First-principles data

At the SG4 level, a Zn-for-In substitution (ZnIn) in Co2 In1 U2 (P4/mbm, No. 127) (16.7% Zn doping) shows a density of states within about 0.4 eV of the Fermi energy of 1.887 states/eV per atom.
According to DFT (PBEsol), a (010) film of Ag2 Cu2 O6 Te1 (thickness t ≈ 9 Å (ordered-cell indices), Co substitution at the outermost Cu sites) has a mean nearest-neighbour (NN) spacing of 1.981 Å, a separation of the outermost nuclei along the surface normal of 7.068 Å and a nearest-neighbour distance from a substitution site to the rest of the slab of 1.892 Å.
At the MS-B86bl level, Cu1 Hf1 Sc1(1 1 0) (I4mm, No. 107) (d_slab = 11.1 Å) shows a work function of 3.25 eV.
According to DFT (LDA), Cd1 S4 Zn3 (R3m, No. 160) (remark: doubtful: it includes the strain energy of another functional's geometry) has a formation energy from the elements of -0.83 eV atom⁻¹.
At the PBEsol+SOC level, a Rh-for-Co substitution (RhCo) in Co1 La2 Mg1 O6 (R-3, No. 148) (site fraction 1/4) shows a total spin moment ms of the cell of 3.908 μB, a largest atomic spin magnetic moment of 0.691 μB and a magnitude of the largest atomic orbital magnetic moment of 0.123 μB.
At the DFT (r2SCAN) level, Rh2 Ru1(0 0 1) (I4/mmm, No. 139) (d_slab = 5.7 Å) shows a work function of 4.70 eV.
According to PET-MAD-S 1.6 (machine-learned potential), Cd1 Na2 Se4 Si1 (I-4, No. 82) has a shear modulus (VRH average) of 7.47 GPa, a Young's modulus (Voigt–Reuss–Hill average) of 20.50 GPa, an elastic stiffness coefficient c11 of 52.81 GPa, an elastic stiffness coefficient c12 of 24.51 GPa, an elastic stiffness coefficient c13 of 27.50 GPa and an elastic stiffness coefficient c33 of 23.61 GPa.
According to DFT (r2SCAN), a neutral Sc-on-Ga antisite (site 1 of 2) in Sc4AuGa3 (P4/mmm) (32-atom cell, from the pure elements) (remark: doubtful) has a ΔEf of 1.15 eV.